Q: What does hybrid DFT (HSE06) give for Y on Hf's site in HfO2 (space group Pca21) (charge +1, spin 1, about C1 symmetry, nucleus: Y with 7 O at 2.14 to 2.41 Å, part of the defect, 4.63 Å from the atom with the most spin) (remark: a lower, rearranged state exists; the defect's images may have set the spin's place; the electron may be partly the host's own; the isotropic part lacks core polarization)?
A: The ⁸⁹Y hyperfine A-tensor eigenvalue of smallest magnitude is 0.10 MHz, the yttrium-89 principal hyperfine coupling of intermediate magnitude is -0.86 MHz and the largest-magnitude principal value of the ⁸⁹Y hyperfine tensor is -2.34 MHz.

Task: estimate the hybrid DFT (HSE06) result for N on O's site next to a vacancy of Y in cubic Y2O3 (space group Ia-3) (charge -1, spin 1/2, on the Y site with 6 O at a mean 2.28 Å, about C1 symmetry, nucleus: Y with 6 O at 2.22 to 2.37 Å, 3.31 Å from the atom with the most spin) (remark: this charge is never the stable one; the isotropic part lacks core polarization).
Answer: ⁸⁹Y hyperfine A-tensor eigenvalue of smallest magnitude -0.66 MHz, yttrium-89 principal hyperfine coupling of intermediate magnitude -0.77 MHz and largest-magnitude principal value of the ⁸⁹Y hyperfine tensor -1.87 MHz